Calculated properties

| Compound | Symmetry | Case | Theory | Remark | Result |
|---|---|---|---|---|---|
| ordered MoS₁.₅Se₀.₅ | - | nanosheet, +0.5% in-plane biaxial strain | SCAN | doubtful | CBM depth below vacuum 4.6 eV |
| Ni₂Co | Fm3̄m | - | optB86b-vdW | - | magnetization M 1.0 μB per atom |
| ReMoS₂Te₂ | P3m1 | biaxial ε∥ = +0.5%, (0001) plane | PBE+D3(BJ) | - | unit cell dimension a 3.299 Å; c-axis length 25.84 Å; mass density 8.202 g/cc; average nearest-neighbour interatomic distance 2.533 Å; shortest Mo–neighbor distance in the first coordination shell 2.434 Å; maximum first-shell Mo–neighbour separation r_max 2.691 Å |
| V₂PbO₄ | Cmmm | - | PBE+U | - | mean atomic volume 16 Å³/atom |
| InGaO3 | R3c | -0.8% biaxial strain in the (11-20) plane | r2SCAN meta-GGA | - | unit cell dimension a 5.242 Å; c-axis length 13.71 Å; mass density 7.051 g/cc; average nearest-neighbour interatomic distance 1.975 Å; shortest In–neighbor distance in the first coordination shell 2.107 Å; maximum first-shell In–neighbour separation r_max 2.262 Å |
| Ga₆SeS₅ | Cm | biaxial ε∥ = +1%, (100) plane | SevenNet-l3i5+D3(BJ) (machine-learned potential) | - | mean atomic volume 22 Å³/atom |
| AgCo | P6̄m2 | -1.2% strain applied along the [11̄00] axis | GGA-PBEsol | - | average DOS within approximately ±0.2 eV of the Fermi level 1.179 states/eV per atom; Fermi-surface average of vF 2.983 10⁵ m/s; DOS spin polarization near EF -74.65 %; maximum spin magnetic moment on a single atom 1.802 μ_B; energy difference ΔE with respect to the unstrained lattice 1.101 meV atom⁻¹; uniaxial stress (tension positive) -1.944 GPa |
| ThCo2Sn2 | P4/nmm | spins ferromagnetic | GGA-PBEsol | - | theoretical E_gap 0.0 eV |